Simulation summary

When the reaction TaBr2* → TaBr* + Br* on Si-terminated TaSi2(10-12) is calculated with rev-vdW-DF2, the stretched Ta-Br bond length in the TS geometry (bond breaking) is 3.45 Å, the ν$_{imag}$ of the transition state (magnitude, slab frozen) is 49 cm^-1, the net charge on the adsorbate at the saddle point (Bader partitioning) is 0.07 e and the ΔE$_{ZPE}$‡ for the forward reaction is -0.01 eV.
We ran rev-vdW-DF2 on the conversion of adsorbed AlH(CH$_{3}$)$_{2}$ and adsorbed TaBr$_{5}$ into adsorbed AlH(CH$_{3}$)$_{2}$Br and adsorbed TaBr$_{4}$ on Al-terminated Al$_{3}$Ta(110) (remark: further bonds break past the saddle) and found that its stretched Ta-Br bond length in the TS geometry (bond breaking) is 3.54 Å, its Al-Br bond length in the transition state (forming bond) is 3.39 Å, its ν$_{imag}$ of the transition state (magnitude, slab frozen) is 36 cm^-1, its net charge on the adsorbate at the saddle point (Bader partitioning) is -3.16 e and its ΔE$_{ZPE}$‡ for the forward reaction is 0.00 eV.